First-principles data

According to scalar-relativistic Hartree-Fock, an isolated neutral Y–In atom pair (lowest-energy state found, classical scattering from the repulsive branch, as a function of c.m. collision energy) (remark: not checked against measurements) has a momentum-transfer cross section (at 100 eV) of 5.36 Å², a momentum-transfer cross section (at 300 eV) of 3.27 Å², a momentum-transfer cross section (at 1000 eV) of 1.83 Å² and a momentum-transfer cross section (at 3000 eV) of 0.970 Å².

According to r2SCAN+rVV10, the reaction In(CH3)2* → InCH3* + CH3* (decomposition of an adsorbed fragment; the group's CH3 moves to a surface Ge atom that is bonded to its site, and its In atom bonds to a surface Ge atom that is two bonds from its site) at neighbouring atoms of two dimers in one row (Ge-In(CH3)2 and Ge-CH3) on otherwise clean Ge(001)-2×1 (2.56 nm² cell) (remark: not checked against measurements; the surface rearranged as it relaxed) has a reaction energy of -0.94 eV.

According to PBE0-D3(BJ), the gas-phase reaction Al(C2H5)2(CH3) → AlH(C2H5)(CH3) + C2H4 (remark: the same calculation in ωB97M-V missed its lab check on main-group barriers; the saddle lies below the separated products) has an activation enthalpy at 298 K (one step) of 120.2 kJ/mol and an activation entropy at 298 K and 1 bar (one step) of -22 J/(mol K).

According to r2SCAN with HSE06 band edges + a polaron self-interaction correction, Pb on Si's site in alpha-quartz SiO2 (space group P3221) (in the growth that favours it most, with chemical potentials relative to the elements of -1.69 eV for Pb and -6.86 eV for Si) (remark: not converged with the cell's size; not checked against measurements) has a formation energy with Fermi level at valence band top (charge +1) of 1.57 eV.

According to HSE06-D3(BJ) on r2SCAN+rVV10 geometries, one Ne atom on free-standing pristine monolayer 1T-HfS2 (remark: r2SCAN+rVV10 missed its lab check on the few such cases measured; bonds of the sheet break open; may not be converged; partly strain, at r2SCAN+rVV10's lattice constant) has an energy relative to the free gas (at the transition state for passing through) of 4.42 eV and a barrier to pass through the sheet from its physisorption well of 4.45 eV.

At the PBEsol + Boltzmann transport level, Pt2CuIn (space group P4/mmm, tetragonal) (remark: the same calculation in r2SCAN missed its lab check) shows an electron mean free path at 295 K, as ρλ over the phonon-limited resistivity (along a) of 20.9 nm, an electron mean free path at 295 K, as ρλ over the phonon-limited resistivity (along c) of 21.4 nm, a current-weighted electron mean free path at 295 K (along a) of 22.1 nm and a current-weighted electron mean free path at 295 K (along c) of 22.8 nm.

According to harmonic transition-state theory on rev-vdW-DF2, C2H5(ads) → C2H4(ads) + H(ads) on Si-terminated NiSi2(111) (remark: this method missed its lab check on barriers) has a log10 of the forward rate constant in s⁻¹ (200 °C) of -4.1, a log10 of the forward rate constant in s⁻¹ (300 °C) of -1.1, a log10 of the forward rate constant in s⁻¹ (400 °C) of 1.1 and a log10 of the backward rate constant in s⁻¹ (300 °C, per site at unit coverages) of 3.7.

According to GGA-PBEsol, polar orthorhombic (Pca21) ZrO2 with La on 6.25% of the cation sites and compensating vacancies on 1.56% of the O sites ((001) film at +2% biaxial strain, one quasi-random Zr30La2O63 cell, single domain, axis 1 the long one and 3 along the polarization as counted from fluorite) (remark: not checked against measurements) has a piezoelectric constant e33 of -2.14 C/m², a piezoelectric constant e31 of -2.87 C/m², a piezoelectric constant e32 of -2.15 C/m², a piezoelectric constant e15 of -0.64 C/m² and a piezoelectric constant e24 of 0.52 C/m².

Measurements on Ni3Si (Pm-3m) find a = 3.506 Å (β1, AuCu3 type). At the RPBE level, Ni3Si (space group Pm-3m) shows a lattice constant a of 3.5339 Å.

According to r2SCAN+rVV10, the Pt(111)/wz-GaN(0001)/Pt(111) heterostructure under short-circuit conditions (single-domain film of 8 cation layers, abrupt interfaces, fcc-Pt coherently strained to the film) (remark: this method missed its lab check; includes any change in the interface's bonding) has a change in the electron barrier on polarization switching (pointing away from the electrode minus toward it) of -0.11 eV, a change in the electron barrier on polarization switching (pointing away from the electrode minus toward it, scaled to a thick film) of -0.11 eV and an effective screening length of -0.004 Å.

According to CCSD(T)//ωB97X-D3(BJ), gaseous Ge(O)Me2 (name: dimethyloxogermanium) (remark: not checked against measurements) has a vertical ionization energy of 9.32 eV, an adiabatic ionization energy of 9.00 eV, an adiabatic electron affinity of 0.63 eV and an anion vertical detachment energy of 1.46 eV.

At the r²SCAN level, a Zn atom (bonded to 4 O; 3.90 Å from the defect) at interstitial H (charge +1; as a hydroxyl; nearest metals Ga at 2.5 Å, Zn at 2.5 Å, Ga at 2.7 Å, Ga at 3.4 Å and In at 3.4 Å) in amorphous phase of InGaZnO4 (270 K/ps quench) (remark: not checked against measurements; a learned potential made the glass; without the cell's charged background, about 0.2 eV higher per unit of positive charge; with the core hole its sign may differ) shows an initial-state Zn 1s binding-energy shift (relative to its element's mean in the defect-free film) of 0.52 eV and an initial-state Zn 1s binding-energy shift (relative to the same atom without the defect) of -0.01 eV.